Calculated properties

formula & symmetry & system & functional & result \\
\hline
TaCoTe$_{2}$ & P2$_{1}$/c, No. 14 & phosphorus incorporated on the tellurium sublattice (5-fold site), 1 in every 16 substituted & DFT-LDA & density of states within about 0.4 eV of the Fermi energy 0.740 states/eV per atom \\
1T-niobium diselenide & - & zirconium incorporated on the niobium sublattice, 11.1% Zr substitution & SG4 & density of states within about 0.4 eV of the Fermi energy 0.539 states/eV per atom \\
MgSc$_{2}$CSn & P2/m, No. 10 & cadmium incorporated on the magnesium sublattice, 1 in every 6 substituted & r2SCAN+D3(BJ)-ATM+SOC & density of states within about 0.4 eV of the Fermi energy 0.178 states/eV per atom \\
VPt2Se4Te2 & C2/m & - & r2SCAN+D3(BJ) & density of states within about 0.4 eV of the Fermi energy 0.379 states/eV per atom; spin polarisation in the vicinity of the Fermi level 35.47 %; max. atomic spin moment m$_{s}$ 1.776 μB \\
ordered Ta$_{1.5}$Nb$_{0.5}$TiC$_{3}$ & P3m1, No. 156 & neutral carbon vacancy (site 2 of 6), periodic cell with 48 atoms & r2SCAN+SOC & density of states within about 0.4 eV of the Fermi energy 0.306 states/eV per atom \\
TiAl2 & Cmmm & Ag substituting for Ti, 5.56% Ag & HSE12s & density of states within about 0.4 eV of the Fermi energy 0.344 states/eV per atom \\
Ru$_{2}$Al$_{3}$ & I4/mmm, No. 139 & - & r2SCAN+rVV10 & density of states within about 0.4 eV of the Fermi energy 0.287 states/eV per atom \\
Pd6NiAu2Sn6 & P3m1 & - & GGA-PBEsol & density of states within about 0.4 eV of the Fermi energy 0.399 states/eV per atom \\
InGaNAs & Cm & neutral O interstitial, 32-atom cell & r²SCAN & density of states within about 0.4 eV of the Fermi energy 0.098 states/eV per atom \\
MgNiP & P4/nmm, No. 129 & calcium incorporated on the magnesium sublattice, 1 in every 16 substituted & SG4 & density of states within about 0.4 eV of the Fermi energy 0.538 states/eV per atom \\
AsTe & Fm$\bar{3}$m, No. 225 & - & optB88-vdW & density of states within about 0.4 eV of the Fermi energy 0.561 states/eV per atom \\
La$_{6}$RuIr$_{2}$Rh & R3, No. 146 & - & optB88-vdW & density of states within about 0.4 eV of the Fermi energy 0.559 states/eV per atom \\
TiPt6Sn & P4/mmm & neutral Ti vacancy, 32-atom cell & GGA-PBEsol & density of states within about 0.4 eV of the Fermi energy 0.515 states/eV per atom \\
LaYRu$_{2}$Si$_{2}$ & P4mm, No. 99 & zirconium incorporated on the yttrium sublattice, 1 in every 4 substituted & GGA-PBEsol & density of states within about 0.4 eV of the Fermi energy 0.659 states/eV per atom \\
Y$_{8}$Ru & P$\bar{6}$2m, No. 189 & neutral yttrium vacancy (13-fold site), periodic cell with 27 atoms & GGA-PBEsol & density of states within about 0.4 eV of the Fermi energy 1.300 states/eV per atom \\
Sr2Ga2Ge & C2/m & - & HSE12s & density of states within about 0.4 eV of the Fermi energy 0.311 states/eV per atom \\